{"compound": "SiC", "space_group": "F-43m", "system": "interstitial Li at the Si core of the 90° Shockley partial, Burgers vector 1/6⟨112⟩, line along ⟨110⟩, glide plane (111), core structure: glide set, with the double-period reconstruction, one defect per 12.3 Å of line", "method": "dielectric-dependent r2SCAN hybrid on r2SCAN geometries", "remark": "the same calculation in r2SCAN missed its lab check in Si", "Eb to the dislocation (q = +1, Eb > 0 attractive) [eV]": 0.49}